First-principles data

At the hybrid DFT (HSE06) level, LiCu3MnSe4 [#215] shows a maximum spin magnetic moment on a single atom of 3.913 μ_B.
At the DFT (r2SCAN) level, the (11-20) surface of La2FeCoO6 [R-3] (10.9 Å film) shows a maximum spin magnetic moment on a single atom of 3.842 μ_B.
At the hybrid DFT (HSE06) level, a film with its surfaces parallel to the (001) planes of RbTiSe2 (roughly 8 angstroms thick, using the ordered phase's crystallographic axes, outermost selenium atoms replaced by tellurium) shows a maximum spin magnetic moment on a single atom of 0.920 μ_B.
At the hybrid DFT (HSE06) level, cubic quadruple perovskite CaMn7O12 (remark: not the ground state) shows a maximum spin magnetic moment on a single atom of 3.607 μ_B.
According to TASK, rhombohedral perovskite praseodymium aluminate has a maximum spin magnetic moment on a single atom of 1.845 μ_B.
According to DFT (PBEsol), a P atom occupying a S lattice site (site 2 of 2) in SrCa5S6 [#12] (substitution level 1/24) (remark: doubtful: two programs disagree under PBEsol) has a maximum spin magnetic moment on a single atom of 0.505 μ_B.
According to DFT-LDA, neutral Sb on the In site (site 5 of 6) in In6P4AsSb [#156] (36-atom supercell) has a maximum spin magnetic moment on a single atom of 0.000 μ_B.
At the hybrid DFT (HSE06) level, Cr4BiSe8 [#166] shows a maximum spin magnetic moment on a single atom of 3.191 μ_B.
According to DFT (r2SCAN), BaCrS2 [#129] has a maximum spin magnetic moment on a single atom of 3.383 μ_B.
At the r2SCAN+rVV10 level, double perovskite Ca2FeOsO6 [P21/c] shows a maximum spin magnetic moment on a single atom of 4.040 μ_B.
At the optPBE-vdW level, K2MnGeF6 [#148] shows a maximum spin magnetic moment on a single atom of 4.518 μ_B.
At the HSEsol level, LaIrSbO6 [#149] shows a maximum spin magnetic moment on a single atom of 0.611 μ_B.